First-principles data

Q: What does r²SCAN+rVV10 give for disodium selenate (Fddd)?
A: The compression modulus is 47 GPa.

Q: What does DFT (r2SCAN) give for SnCdBi2S5 (P3m1)?
A: The compression modulus is 29 GPa.

Task: estimate the DFT (r2SCAN) result for Ba2Ca2Zn3As3F5 (R-3m).
Answer: compression modulus 64 GPa

Q: What does DFT (r2SCAN) give for L11 CuPt?
A: The compression modulus is 219 GPa.